Si replacing Al at the coincidence heterointerface of IrAl(110) and the Ta-terminated (0001) face of WC-prototype TaN (1.14 nm² of interface per solute atom, surface cell ratio 9:16, relative rotation 5.9°, residual TaN strain -0.4% / -4.2%) was studied in r²SCAN (remark: not checked against measurements; an idealized interface, with no sites tried inside the TaN; the host has moments that may be an artifact; the conductor would break within itself first), where its free-surface segregation energy from a substitutional site in bulk IrAl (negative if bound) (solute on the IrAl fracture surface) equals -1.29 eV.